Simulation summary

Pca2₁ ZrO2 with 3.12% Y on cation sites and 1.56% Cl on anion sites, no applied stress, one SQS realization with cell contents Zr31YO63Cl
functional: r2SCAN+rVV10
average transverse effective charge Z*T of Y: 4.04 e
average transverse effective charge Z*T of Zr: 5.36 e
average transverse effective charge Z*T of O: -2.68 e
average transverse effective charge Z*T of Cl: -1.16 e